Simulation summary

WN (tungsten mononitride) [P6_3/mmc]; DFT (PBEsol); lattice constant a: 2.823 Å; lattice constant c: 5.749 Å; density: 16.55 g/cm³; mean distance to the nearest neighbour: 2.173 Å; shortest distance from W to another atom: 2.173 Å [experiment: WN (phase not stated): density = 15940 kg/m³]
ordered Mg2Ge0.5Si0.5O4 [P3m1]; rigid-ion Morse (force field) (remark: without LO-TO splitting); highest zone-center phonon: 887 cm-1
LaFeSi (lanthanum iron silicide) [P4/nmm], uniaxially strained by -1.5% along [001]; SevenNet-0 (machine-learned potential); energy relative to the unstrained cell: 0.633 meV/atom; uniaxial stress, positive in tension: -0.688 GPa
ordered Ge0.5Si0.5O2 [P2_1], biaxially strained by +1.5% in the (001) plane, cell otherwise fixed; DFT (PBEsol); hole mass (harmonic mean over directions): 2.742 m_e; energy relative to the unstrained cell: 0.596 meV/atom; mean in-plane stress, positive in tension: 0.700 GPa
Na2CdSe2O6 [R-3m]; DFT (r2SCAN) (remark: doubtful: it includes the strain energy of another functional's geometry); formation energy: -1.33 eV/atom
KAlZr2O6 [P4/mmm]; HSE06@PBE; computed smallest direct gap: 1.725 eV
B2NSb [R3m]; DFT (PBEsol); density: 5.513 g/cm³; mean distance to the nearest neighbour: 1.774 Å; lattice constant a: 3.193 Å; lattice constant c: 16.10 Å; mean distance from the Sb site to its 4 nearest neighbours: 2.184 Å
K2La2Ti3O10 (potassium lanthanum titanium oxide) [I4/mmm], +1.6% (110) biaxial strain; MACE-MPA-0 (machine-learned potential); volume: 13.9 Å³/atom